First-principles data

Task: estimate the DFT (r2SCAN) result for cobalt incorporated on the nickel sublattice (Co<sub>Ni</sub>) in HfNi<sub>2</sub>As<sub>2</sub> (hafnium nickel arsenide) in P-3m1 (1 in every 12 substituted).
Answer: near-Fermi-level density of states (DOS, window half-width ≈ 0.4 eV) 0.616 states/eV per atom

Q: What does MS1 give for tungsten incorporated on the tantalum sublattice (W<sub>Ta</sub>) in ordered Ta<sub>0.5</sub>Nb<sub>0.5</sub>Al in P4/mmm (1 in every 8 substituted)?
A: The near-Fermi-level density of states (DOS, window half-width ≈ 0.4 eV) is 0.480 states/eV per atom.

Q: What does DFT (LDA) give for Sn2Si6C5Ge3 in Pm?
A: The near-Fermi-level density of states (DOS, window half-width ≈ 0.4 eV) is 0.163 states/eV per atom.

Q: What does DFT (r2SCAN) give for Mn substituting for Sn (site 1 of 2) in SnGe in P-4m2 (1 in 16)?
A: The near-Fermi-level density of states (DOS, window half-width ≈ 0.4 eV) is 0.170 states/eV per atom, the spin polarisation of the electronic states near the Fermi level is 12.97 %, the net spin magnetization integrated over the cell is 4.126 μB and the largest on-site spin moment is 4.063 μB.

Q: What does HISS give for Bi substituting for Ti (7-fold site) in Ti5Se4 in I4/m (10% Bi)?
A: The near-Fermi-level density of states (DOS, window half-width ≈ 0.4 eV) is 0.392 states/eV per atom.

Task: estimate the hybrid DFT (HSE06) result for neutral strontium on the bismuth site (Sr<sub>Bi</sub>) in Sr<sub>2</sub>Sc<sub>2</sub>Bi<sub>2</sub>S (strontium scandium bismuth sulfide) in I4/mmm (35 atoms/cell).
Answer: near-Fermi-level density of states (DOS, window half-width ≈ 0.4 eV) 0.798 states/eV per atom

Q: What does BEEF-vdW give for a neutral Al interstitial in Sr2Pt2GaAl in C2/c (24-atom cell)?
A: The near-Fermi-level density of states (DOS, window half-width ≈ 0.4 eV) is 0.549 states/eV per atom.

Task: estimate the HSE03 result for nickel incorporated on the zinc sublattice (Ni<sub>Zn</sub>) (3-fold site) in intermetallic Sr<sub>2</sub>PdZn<sub>5</sub> in P2<sub>1</sub>/m (1 in every 20 substituted).
Answer: near-Fermi-level density of states (DOS, window half-width ≈ 0.4 eV) 0.428 states/eV per atom